DFT results

Calculations on gaseous Zn(OCH2CF3) (name: (2,2,2-trifluoroethoxo)zinc) with ωB97M-V//ωB97X-D3(BJ) (remark: not checked against measurements) yield an adiabatic ionization energy (the cation is rearranged) of 8.29 eV.
With r2SCAN+rVV10, we obtain for TaCl5 adsorbed on bare NiSi(010), in the setting Pnma, whose b is the shortest axis (coverage 0.89 per nm², intact) (remark: the thin slab distorts; the surface is metastable, as it has a lower form; at best metastable, as a reacted form is lower in r2SCAN+rVV10) a net Bader charge on the adsorbate of -0.66 e and a work function change on adsorption of 0.37 eV.
With transition-state theory with Eckart tunneling on ωB97M-V//ωB97X-D3(BJ), we obtain for the gas-phase protolysis NbF5 + CH3CH(CH3)OH → Nb(CH3CH(CH3)O)F4 + HF (remark: this method missed its lab check on rates; overstated, as the saddle lies below the reactants) a log10 of the reaction probability per collision (100 °C, high-pressure limit) of -4.6, a log10 of the reaction probability per collision (200 °C, high-pressure limit) of -4.9, a log10 of the reaction probability per collision (300 °C, high-pressure limit) of -5.0 and a log10 of the reaction probability per collision (400 °C, high-pressure limit) of -5.1.
Calculations on an O atom (bonded to 2 In and 1 Ga at 1.88 to 2.15 Å) in amorphous ternary oxide containing indium and gallium in a mole ratio of 1 to 1 (defect-free, quenched sample 2) with LAK on r2SCAN geometries (remark: such values missed their lab check; a learned potential made the glass) yield a quadrupole coupling C_Q of ¹⁷O of 4.90 MHz.
Calculations on an S atom (in a molecule with no bond to the surface; bonded to H and C) of intact adsorbed PhSH on a-Al2O3 (7.2 OH/nm²) (coverage 0.90 per nm²) with r2SCAN ΔSCF on r2SCAN+rVV10 geometries (remark: its lab check passed, but had no case like this; one small patch, and a learned potential made the glass; the surface is metastable, as it has a lower form) yield a core-level S 2p3/2 binding energy (from the vacuum level of the adsorbate-free surface, calibrated to one measured line) of 169.52 eV.
With PBEsol + Landauer transport, we obtain for substitutional Mn on Si sites at the (011) twin boundary in C54 TiSi2 (3.53 solute atoms per nm², with a the shortest axis and c the longest) (remark: the same calculation in r2SCAN missed its lab check on pure metals' clean boundaries; what a magnetic solute adds depends strongly on the functional; the functionals differ on the solute's moment; may not be converged) a specific resistance of one spin channel alone (spin up) of 4.02 fΩ m² and a specific resistance of one spin channel alone (spin down) of 3.33 fΩ m².
With ωB97M-V//ωB97X-D3(BJ), we obtain for the gas-phase DEA channel TaCl4(NH2) + e⁻ → TaCl4⁻ + NH2 (remark: not checked against measurements; a ground state's spin is unsure) a thermochemical threshold energy at 0 K of 1.65 eV.
With DFT-PBEsol, we obtain for randomly distributed Mo vacancies in Mo2N (space group I4_1/amd, tetragonal) (12.0 per 100 lattice sites, or 18% of the Mo sites) (remark: the perfect host distorts too; even the perfect host changes shape in PBEsol, so it may not keep this structure) a density of states at the Fermi level of 0.53 states/(eV atom).
With transition-state theory on optB88-vdW//r2SCAN+rVV10, we obtain for the reaction N-H* + HfCl4 → N-HfCl3* + HCl at a full inhibitor layer of butyltrihydroxysilane (bound by Si(nBu)(OH)3 + NH2* → SiC4H11O3* + NH3; 3.4 per nm²), less one molecule per cell, on amorphous Si3N4 with 4.3 NH2 and 4.3 NH per nm² (1.16 nm² cell, gas at 10 Pa) (remark: not checked against measurements; an unconfirmed saddle; its edge-sharing tetrahedra may be unusually reactive; one patch of a glass that a learned potential made; the reference layer relaxed to a lower form; the separated products may be too high; the slab has a lower form; with estimated vibrations) a log10 of the net rate per site in s⁻¹, ignoring competing reactions (150 °C) of -10.7, a log10 of the net rate per site in s⁻¹, ignoring competing reactions (250 °C) of -5.5 and a log10 of the net rate per site in s⁻¹, ignoring competing reactions (350 °C) of -2.7.
Calculations on an Al atom (bonded to 5 O at 1.79 to 2.15 Å; 2.0 Å into the amorphous Al2O3 from the interface at the Si face (0001) of 4H-SiC) in a stack of Al2O3/4H-SiC(0001) interface with PBEsol ΔSCF on HSE06 geometries (remark: atoms' shifts narrowly missed their lab check; one small model of the interface; the frozen core made Al's shifts 12% off in test molecules) yield a core-level Al 2p binding-energy shift (relative to the mean line inside the amorphous Al2O3) of -0.61 eV, an initial-state part of the Al 2p shift (relative to the mean line inside the amorphous Al2O3) of -0.53 eV and a final-state (screening) part of the Al 2p shift (relative to the mean line inside the amorphous Al2O3) of -0.08 eV.
With PBEsol ΔSCF on r2SCAN+rVV10 geometries, we obtain for an Al atom (in C2H6Al; bonded to 2 C, and to 2 O of the surface) of reacted AlMe2Cl (split into C2H6Al (on O) and Cl (on Zn)) on hydroxylated (0001) surface of wurtzite ZnO with 5.6 bridging OH groups per nm² (coverage 0.92 per nm²) (remark: its lab check passed, but had no case like this; the slab has an unscreened polarization field; the slab's own field lowers the top's lines by roughly 0.2 eV against the substrate's; its calibration, in a metal, may not carry over; other products may be lower) a core-level Al 2p3/2 binding energy (from the vacuum level of the adsorbate-free surface, calibrated to one measured line) of 75.87 eV.
With DFT-r2SCAN, we obtain for H interstitial in an amorphous In-Zn mixed oxide (In:Zn = 1:1 by moles of metal) (charge -1, as a hydroxyl whose O is bonded to In at 2.17 Å, Zn at 2.18 Å, In at 2.36 Å, with the next O 1.91 Å from H) (remark: a learned potential made the glass; this method's wavenumbers just missed their lab check) a harmonic O-H stretch wavenumber of 3360 cm-1, a O-H bond length of 0.985 Å and a Bader charge of H of 0.60 e.